Calculated properties

r2SCAN predicts that trigonal TiVN (P3m1, #156) has a C13 of 107.0 GPa, a C33 of 470.4 GPa, a C44 of 97.77 GPa, a Poisson's ratio νH in the Hill approximation of 0.265, a polycrystalline longitudinal sound velocity of 8.476 km s⁻¹ and an aggregate shear-wave velocity VS of 4.796 km s⁻¹.
r2SCAN predicts that tetragonal Co3PtNi2 (I41/amd, #141) has a C13 of 194.4 GPa, a C33 of 313.6 GPa, a C44 of 164.8 GPa, a maximum spin magnetic moment on a single atom of 2.039 Bohr magnetons, a Poisson's ratio νH in the Hill approximation of 0.292 and a polycrystalline longitudinal sound velocity of 5.604 km s⁻¹.
PBEsol gives TlSe-type KInS2 (I4/mcm, #140) a C13 of 8.11 GPa, a C33 of 96.89 GPa, a C44 of 10.16 GPa, a Poisson's ratio νH in the Hill approximation of 0.256, a polycrystalline longitudinal sound velocity of 3.578 km s⁻¹ and an aggregate shear-wave velocity VS of 2.049 km s⁻¹.
PBEsol predicts that Co2Ag2Cu (R3m) has a C13 of 94.09 GPa, a C33 of 251.5 GPa, a C44 of 48.62 GPa, a maximum spin magnetic moment on a single atom of 1.753 Bohr magnetons, a Poisson's ratio νH in the Hill approximation of 0.337 and a polycrystalline longitudinal sound velocity of 4.896 km s⁻¹.